DFT results

EAM (force field) gives Co₃PtCu₃ in Imm2 a shear modulus (Hill average) of 55.56 GPa, a Young's modulus (Hill average) of 149.8 GPa, a Poisson's ratio (Hill average) of 0.348, a longitudinal speed of sound in a polycrystal of 4.573 km/s, a transverse speed of sound in a polycrystal of 2.205 km/s and an elastic Debye temperature of 325.3 K.

PET-OMat-S (machine-learned potential) predicts that AlMo₂Mn in F-43m (remark: not the ground state) has a shear modulus (Hill average) of 69.75 GPa, a Young's modulus (Hill average) of 182.2 GPa, an elastic constant C11 of 217.3 GPa, an elastic constant C12 of 126.1 GPa, an elastic constant C44 of 92.72 GPa and a Poisson's ratio (Hill average) of 0.306.

EAM (force field) gives Co₂PtNi₄ in Imm2 a shear modulus (Hill average) of 67.93 GPa, a Young's modulus (Hill average) of 181.6 GPa, a Poisson's ratio (Hill average) of 0.337, a longitudinal speed of sound in a polycrystal of 4.918 km/s, a transverse speed of sound in a polycrystal of 2.439 km/s and an elastic Debye temperature of 362.3 K.

PET-MAD-S 1.6 (machine-learned potential) predicts that Hf₂RhZn₃ in P4mm has a shear modulus (Hill average) of 44.71 GPa, a Young's modulus (Hill average) of 118.6 GPa, an elastic constant C11 of 148.0 GPa, an elastic constant C12 of 95.85 GPa, an elastic constant C13 of 94.35 GPa and an elastic constant C33 of 158.7 GPa.